* 4H-silicon carbide (P63mc), pair made of a F interstitial defect and C-site Cl, 4H polytype, charge -1, spin 1/2, on the hexagonal site of C, about C1 symmetry, nucleus: C with 4 Si at 1.87 to 1.89 Å, 4.39 Å from the atom with the most spin: PBEsol on HSE06 geometries A_iso(¹³C) 17.7 MHz, ¹³C anisotropic hyperfine parameter b (A∥ = a + 2b) 1.36 MHz, atomic spin population (Voronoi partitioning) 0.014 electrons
* cubic diamond (carbon), substitutional Ni dopant, charge +1, spin 1/2, about C2v symmetry, nucleus: C with 4 C at 1.47 to 1.55 Å, 2.59 Å from the atom with the most spin, mean of 2 alike: DD-PBE0 on HSE06 geometries A_iso(¹³C) -4.66 MHz, ¹³C anisotropic hyperfine parameter b (A∥ = a + 2b) 2.31 MHz, atomic spin population (Voronoi partitioning) 0.013 electrons
* ferroelectric orthorhombic hafnium oxide, pair made of Hf-site Si and O-site C, charge +1, spin 1/2, on the O site with 4 Hf at a mean 2.18 Å, about C1 symmetry, nucleus: C with 1 O at 1.43 Å, 1 Si at 1.85 Å and 2 Hf at 2.35 to 2.82 Å, part of the defect and with the most spin: r²SCAN on HSE06 geometries (remark: the electron may be partly the host's own; in a test radical the isotropic part was over 25% off the all-electron value) A_iso(¹³C) 159 MHz, ¹³C anisotropic hyperfine parameter b (A∥ = a + 2b) 71.2 MHz
* cubic boron nitride, pair made of a vacancy on the B sublattice and B-site C, charge -1, spin 1/2, about Cs symmetry, nucleus: C with 4 N at 1.40 to 1.55 Å, part of the defect, 4.05 Å from the atom with the most spin: r²SCAN on HSE06 geometries (remark: in a test radical the isotropic part was over 25% off the all-electron value) A_iso(¹³C) 0.64 MHz, ¹³C anisotropic hyperfine parameter b (A∥ = a + 2b) 0.39 MHz